Within HSE06, BiInO3 (R-3) is found to have a computed band gap of 2.9 eV.

monoclinic ScGaI₄ (C2/m) was studied in HSE06, where its computed band gap equals 1.2 eV.

Within r²SCAN, orthorhombic Ag₄Zn₂Ga (Cmmm) is found to have a computed band gap of 0.0 eV.

tetragonal LaRh₂SnP (P4/nmm) was studied in HSE06, where its computed band gap equals 0.0 eV.

CePaO4 (I41/amd) was studied in r²SCAN, where its computed band gap equals 0.0 eV.

cubic Hf₄Ru₇As₆ (Im3̄m) was studied in HSE06, where its computed band gap equals 0.0 eV.

monoclinic Fr₂PbS₂ (P2₁/c) was studied in r²SCAN+rVV10, where its computed band gap equals 2.0 eV.

Within r²SCAN, Sm3GaC (Pm-3m) (remark: 4f levels left out) is found to have a computed band gap of 0.0 eV.